DFT results

Q: What does LAK on r2SCAN geometries give for an O atom (bonded to 1 Ga and 3 Zn; 3.15 Å from the defect) at interstitial H (charge -1; as a hydroxyl; nearest metals Ga at 2.5 Å, In at 2.8 Å, Zn at 2.8 Å, Zn at 3.2 Å and Ga at 3.3 Å) in amorphous InGaZnO_x (In/Ga/Zn molar ratio 3/1/2) (remark: such values missed their lab check; a learned potential made the glass; it may ionize in a larger cell; metals trap two of the electrons, and in HSE06 such forms are almost never as stable as charge +1)?
A: The ¹⁷O C_Q is -1.14 MHz.

Q: What does DFT (r2SCAN) give for an O atom (bonded to 4 In; 3.57 Å from the defect) at an O vacancy holding one H (charge -1; as H on metal; the missing O was bonded to 1 In and 2 Zn; nearest metals Zn at 1.2 Å, In at 1.9 Å, Zn at 2.1 Å, Ga at 3.1 Å and Zn at 3.7 Å) in low-density non-crystalline InGaZnO₄ (mass density 5.53 g/cm³) (remark: such values missed their lab check; a learned potential made the glass; metals trap two of the electrons, and in HSE06 such forms are almost never as stable as charge +1; includes a lasting rearrangement of the glass)?
A: The ¹⁷O C_Q is -3.41 MHz and the EFG tensor asymmetry is 0.34.

Task: estimate the DFT (r2SCAN) result for an O atom (bonded to 1 In, 1 Ga and 1 Zn; 3.47 Å from the defect) at interstitial H (charge -1; as a hydroxyl; nearest metals Zn at 2.3 Å, Ga at 2.5 Å, Ga at 2.5 Å, Zn at 2.6 Å and Zn at 2.8 Å) in amorphous InGaZnO_x (In/Ga/Zn molar ratio 2/1/2) (remark: such values missed their lab check; a learned potential made the glass; metals trap two of the electrons, and in HSE06 such forms are almost never as stable as charge +1).
Answer: ¹⁷O C_Q 5.42 MHz and EFG tensor asymmetry 0.76

Task: estimate the LAK on r2SCAN geometries result for an O atom (bonded to 1 In and 3 Zn; 3.27 Å from the defect) at an O vacancy (charge 0; the missing O was bonded to 1 In and 3 Zn; nearest metals Zn at 1.4 Å, Zn at 1.8 Å, Zn at 1.9 Å, In at 2.3 Å and Zn at 3.0 Å) in amorphous In-Zn-O with In:Zn = 1:1 (remark: such values missed their lab check; a learned potential made the glass).
Answer: ¹⁷O C_Q -2.03 MHz

Q: What does HSE06 on r2SCAN geometries give for an O atom (bonded to 2 In and 2 Zn; 2.74 Å from the defect) at interstitial H (charge -1; as a hydroxyl; nearest metals Zn at 2.3 Å, Zn at 2.4 Å, In at 2.7 Å, In at 2.7 Å and In at 3.1 Å) in amorphous InGaZnO_x (In/Ga/Zn molar ratio 5/1/6) (remark: such values missed their lab check; a learned potential made the glass; metals trap two of the electrons, and in HSE06 such forms are almost never as stable as charge +1; includes a lasting rearrangement of the glass)?
A: The ¹⁷O C_Q is -2.17 MHz.

Task: estimate the DFT (r2SCAN) result for an O atom (bonded to 2 In and 2 Zn; 3.83 Å from the defect) at an O vacancy (charge 0; the missing O was bonded to 1 In, 1 Ga and 2 Zn; nearest metals Zn at 1.6 Å, In at 1.9 Å, Zn at 2.3 Å, Ga at 2.5 Å and Zn at 3.2 Å) in amorphous In-Ga-Zn oxide (In:Ga:Zn = 1:1:2) (remark: such values missed their lab check; a learned potential made the glass; it may ionize in a larger cell; includes a lasting rearrangement of the glass).
Answer: ¹⁷O C_Q -2.13 MHz and EFG tensor asymmetry 0.77

Q: What does HSE06 on r2SCAN geometries give for an O atom (bonded to 3 Ga; 3.60 Å from the defect) at interstitial H (charge +1; as a hydroxyl; nearest metals Ga at 2.5 Å, Ga at 2.6 Å, Ga at 2.9 Å, Ga at 3.0 Å and Ga at 3.3 Å) in non-crystalline Ga₂O₃ (remark: such values missed their lab check; a learned potential made the glass)?
A: The ¹⁷O C_Q is 5.00 MHz.

Task: estimate the DFT (r2SCAN) result for an O atom (bonded to 4 Zn; 3.39 Å from the defect) at an O vacancy holding two H (charge +2; as one H on metal and a hydroxyl; the missing O was bonded to 2 In and 2 Zn; nearest metals Zn at 2.0 Å, In at 2.1 Å, In at 2.6 Å, Zn at 3.0 Å and Zn at 3.0 Å) in amorphous In-Zn oxide (In:Zn = 1:2) (remark: such values missed their lab check; a learned potential made the glass).
Answer: ¹⁷O C_Q 2.88 MHz and EFG tensor asymmetry 0.79

Q: What does LAK on r2SCAN geometries give for an O atom (bonded to 3 In and 1 Ga; 2.77 Å from the defect) at an O vacancy holding two H (charge 0; as two H on metals; the missing O was bonded to 4 In; nearest metals In at 2.1 Å, In at 2.2 Å, In at 2.6 Å, In at 2.6 Å and In at 3.3 Å) in amorphous InGaZnO_x (In/Ga/Zn molar ratio 4/2/3) (remark: such values missed their lab check; a learned potential made the glass; the sign means little, as η is near 1)?
A: The ¹⁷O C_Q is -1.68 MHz.

Task: estimate the LAK on r2SCAN geometries result for an O atom (bonded to 3 In; 2.98 Å from the defect) at an O vacancy holding one H (charge -1; as H on metal; the missing O was bonded to 3 In; nearest metals In at 1.8 Å, In at 1.9 Å, In at 2.2 Å, In at 3.5 Å and In at 3.5 Å) in amorphous In2O3 (remark: such values missed their lab check; a learned potential made the glass; it may ionize in a larger cell; metals trap two of the electrons, and in HSE06 such forms are almost never as stable as charge +1).
Answer: ¹⁷O C_Q 5.00 MHz

Task: estimate the HSE06 on r2SCAN geometries result for an O atom (bonded to 4 In at 2.08 to 2.23 Å) in amorphous In-Ga-O with In:Ga = 1:1 (defect-free, quenched sample 1) (remark: such values missed their lab check; a learned potential made the glass).
Answer: ¹⁷O C_Q 1.53 MHz

Q: What does HSE06 on r2SCAN geometries give for an O atom (bonded to 1 In and 2 Ga; 3.11 Å from the defect) at an O vacancy holding two H (charge +2; as one H on metal and a hydroxyl; the missing O was bonded to 1 In and 2 Ga; nearest metals Ga at 1.8 Å, In at 2.1 Å, Ga at 2.2 Å, In at 3.3 Å and Ga at 3.6 Å) in amorphous In-Ga-O with In:Ga = 1:2 (remark: such values missed their lab check; a learned potential made the glass; the structure isn't a minimum in HSE06)?
A: The ¹⁷O C_Q is 6.32 MHz.

Task: estimate the HSE06 on r2SCAN geometries result for an O atom (bonded to 4 Zn; 2.92 Å from the defect) at interstitial H (charge +1; as a hydroxyl; nearest metals Zn at 2.3 Å, Zn at 2.4 Å, Zn at 2.4 Å, Zn at 2.6 Å and Zn at 2.7 Å) in amorphous InGaZnO_x (In/Ga/Zn molar ratio 1/1/4) (remark: such values missed their lab check; a learned potential made the glass; includes a lasting rearrangement of the glass).
Answer: ¹⁷O C_Q 3.20 MHz

Q: What does HSE06 on r2SCAN geometries give for an O atom (bonded to 3 In and 1 Zn; 3.78 Å from the defect) at an O vacancy holding one H (charge +1; as H on metal; the missing O was bonded to 3 In and 1 Zn; nearest metals Zn at 1.6 Å, In at 2.1 Å, In at 2.6 Å, Zn at 3.0 Å and In at 3.0 Å) in amorphous In-Ga-Zn oxide (In:Ga:Zn = 5:1:3) (remark: such values missed their lab check; a learned potential made the glass)?
A: The ¹⁷O C_Q is -1.48 MHz.

Task: estimate the HSE06 on r2SCAN geometries result for an O atom (bonded to 1 In, 1 Ga and 2 Zn; 3.95 Å from the defect) at interstitial H (charge +1; as a hydroxyl; nearest metals Zn at 2.5 Å, Zn at 2.5 Å, In at 2.7 Å, Zn at 2.7 Å and In at 3.0 Å) in amorphous In-Ga-Zn oxide (In:Ga:Zn = 2:1:3) (remark: such values missed their lab check; a learned potential made the glass).
Answer: ¹⁷O C_Q -2.57 MHz

Q: What does DFT (r2SCAN) give for an O atom (bonded to 3 Ga; 2.66 Å from the defect) at interstitial H (charge +1; as a hydroxyl; nearest metals Ga at 2.3 Å, Ga at 2.5 Å, Ga at 2.5 Å, In at 2.6 Å and Zn at 3.0 Å) in amorphous In-Ga-Zn oxide (In:Ga:Zn = 2:2:1) (remark: such values missed their lab check; a learned potential made the glass)?
A: The ¹⁷O C_Q is 5.51 MHz and the EFG tensor asymmetry is 0.44.

Q: What does LAK on r2SCAN geometries give for an O atom (bonded to 1 Ga and 2 Zn; 2.98 Å from the defect) at an O vacancy holding one H (charge +1; as H on metal; the missing O was bonded to 1 Ga and 3 Zn; nearest metals Zn at 1.8 Å, Zn at 1.9 Å, Zn at 2.3 Å, Ga at 2.8 Å and Zn at 3.3 Å) in amorphous InGaZnO_x (In/Ga/Zn molar ratio 1/3/6) (remark: such values missed their lab check; a learned potential made the glass)?
A: The ¹⁷O C_Q is 5.51 MHz.

Task: estimate the HSE06 on r2SCAN geometries result for an O atom (bonded to 2 Ga and 2 Zn; 3.39 Å from the defect) at an O vacancy (charge 0; the missing O was bonded to 3 Ga; nearest metals Ga at 1.6 Å, Ga at 1.7 Å, Ga at 2.4 Å, Ga at 2.8 Å and Zn at 3.1 Å) in amorphous Ga-Zn-O with Ga:Zn = 2:1 (remark: such values missed their lab check; a learned potential made the glass; includes a lasting rearrangement of the glass).
Answer: ¹⁷O C_Q -3.61 MHz

Task: estimate the DFT (r2SCAN) result for an O atom (bonded to 3 In and 1 Ga; 3.53 Å from the defect) at an O vacancy (charge +2; the missing O was bonded to 3 In and 1 Ga; nearest metals Ga at 1.6 Å, In at 2.1 Å, In at 2.5 Å, In at 2.8 Å and In at 3.3 Å) in amorphous In-Ga-Zn oxide (In:Ga:Zn = 4:1:1) (remark: such values missed their lab check; a learned potential made the glass; the sign means little, as η is near 1).
Answer: ¹⁷O C_Q 1.50 MHz and EFG tensor asymmetry 0.96

Task: estimate the LAK on r2SCAN geometries result for an O atom (bonded to 1 In and 3 Zn; 2.88 Å from the defect) at interstitial H (charge -1; as H on metal; nearest metals Zn at 1.7 Å, Zn at 1.9 Å, Zn at 2.3 Å, Zn at 2.6 Å and Zn at 3.1 Å) in amorphous In-Zn-O with In:Zn = 1:5 (remark: such values missed their lab check; a learned potential made the glass; usually not the lowest form at this charge).
Answer: ¹⁷O C_Q -2.65 MHz

Task: estimate the DFT (r2SCAN) result for an O atom (bonded to 3 Zn; 3.72 Å from the defect) at interstitial H (charge -1; as a hydroxyl; nearest metals Zn at 2.4 Å, Zn at 2.4 Å, In at 2.5 Å, In at 2.6 Å and Zn at 3.4 Å) in amorphous In-Zn-O with In:Zn = 1:3 (remark: such values missed their lab check; a learned potential made the glass; it may ionize in a larger cell; metals trap two of the electrons, and in HSE06 such forms are almost never as stable as charge +1; the sign means little, as η is near 1).
Answer: ¹⁷O C_Q 3.14 MHz and EFG tensor asymmetry 1

Task: estimate the HSE06 on r2SCAN geometries result for an O atom (bonded to 4 In at 2.09 to 2.46 Å) in amorphous In-Ga-Zn oxide (In:Ga:Zn = 10:1:1) (defect-free, quenched sample 1) (remark: such values missed their lab check; a learned potential made the glass; the sign means little, as η is near 1).
Answer: ¹⁷O C_Q -2.39 MHz

Task: estimate the HSE06 on r2SCAN geometries result for an O atom (bonded to 2 In and 1 Ga; to 2 In and 2 Ga without the defect; 2.42 Å from the defect) at an O vacancy (charge +2; the missing O was bonded to 1 In and 2 Ga; nearest metals In at 2.2 Å, Ga at 2.2 Å, Ga at 2.3 Å, In at 3.4 Å and Zn at 3.4 Å) in amorphous InGaZnO_x (In/Ga/Zn molar ratio 2/3/1) (remark: such values missed their lab check; a learned potential made the glass).
Answer: ¹⁷O C_Q 4.63 MHz

Q: What does DFT (r2SCAN) give for an O atom (bonded to 1 In and 3 Ga at 1.98 to 2.29 Å) in amorphous In-Ga-O with In:Ga = 1:5 (defect-free, quenched sample 1) (remark: such values missed their lab check; a learned potential made the glass; the sign means little, as η is near 1)?
A: The ¹⁷O C_Q is -0.82 MHz and the EFG tensor asymmetry is 0.99.

Task: estimate the HSE06 on r2SCAN geometries result for an O atom (bonded to 2 Ga and 1 Zn; 2.96 Å from the defect) at an O vacancy holding one H (charge +1; as H on metal; the missing O was bonded to 3 Ga; nearest metals Ga at 1.9 Å, Ga at 2.3 Å, Ga at 2.3 Å, Zn at 2.5 Å and Ga at 3.4 Å) in amorphous In-Ga-Zn oxide (In:Ga:Zn = 1:2:1) (remark: such values missed their lab check; a learned potential made the glass).
Answer: ¹⁷O C_Q 2.54 MHz

Q: What does LAK on r2SCAN geometries give for an O atom (bonded to 1 Ga and 2 Zn; to 1 In, 1 Ga and 2 Zn without the defect; 1.77 Å from the defect) at interstitial H (charge +1; as a hydroxyl; nearest metals Zn at 2.3 Å, Zn at 2.3 Å, In at 2.6 Å, Ga at 2.8 Å and In at 3.0 Å) in amorphous InGaZnO_x (In/Ga/Zn molar ratio 2/1/1) (remark: such values missed their lab check; a learned potential made the glass)?
A: The ¹⁷O C_Q is 3.91 MHz.

Q: What does DFT (r2SCAN) give for an O atom (bonded to 1 Ga and 2 Zn; 2.99 Å from the defect) (the higher in coupling of 2 such) at an O vacancy holding one H (charge -1; as H on metal; the missing O was bonded to 2 Ga and 2 Zn; nearest metals Zn at 1.9 Å, Ga at 2.1 Å, Ga at 2.1 Å, Zn at 2.2 Å and Zn at 3.2 Å) in amorphous Ga-Zn-O with Ga:Zn = 1:1 (remark: such values missed their lab check; a learned potential made the glass; metals trap two of the electrons, and in HSE06 such forms are almost never as stable as charge +1)?
A: The ¹⁷O C_Q is 6.23 MHz and the EFG tensor asymmetry is 0.15.

Q: What does r2SCAN with semicore states give for an O atom (bonded to 2 In and 1 Zn at 1.88 to 2.09 Å) in amorphous InGaZnO_x (In/Ga/Zn molar ratio 3/1/1) (defect-free, quenched sample 2) (remark: such values missed their lab check; a learned potential made the glass)?
A: The ¹⁷O C_Q is 5.50 MHz.

Task: estimate the DFT (r2SCAN) result for an O atom (bonded to 2 In and 1 Ga; 3.54 Å from the defect) at interstitial H (charge +1; as a hydroxyl; nearest metals In at 2.6 Å, In at 2.7 Å, In at 2.8 Å, In at 2.9 Å and In at 3.0 Å) in amorphous In-Ga-O with In:Ga = 3:1 (remark: such values missed their lab check; a learned potential made the glass; includes a lasting rearrangement of the glass).
Answer: ¹⁷O C_Q 5.26 MHz and EFG tensor asymmetry 0.38

Q: What does LAK on r2SCAN geometries give for an O atom (bonded to 2 Ga and 1 Zn; 3.42 Å from the defect) at an O vacancy holding one H (charge +1; as H on metal; the missing O was bonded to 2 In, 1 Ga and 1 Zn; nearest metals Ga at 1.9 Å, Zn at 2.5 Å, In at 2.7 Å, In at 3.1 Å and In at 3.6 Å) in amorphous InGaZnO_x (In/Ga/Zn molar ratio 3/2/1) (remark: such values missed their lab check; a learned potential made the glass)?
A: The ¹⁷O C_Q is 2.93 MHz.

Q: What does LAK on r2SCAN geometries give for an O atom (bonded to 1 Ga and 2 Zn at 1.85 to 1.94 Å) in amorphous InGaZnO_x (In/Ga/Zn molar ratio 1/3/2) (defect-free, quenched sample 3) (remark: such values missed their lab check; a learned potential made the glass)?
A: The ¹⁷O C_Q is 4.78 MHz.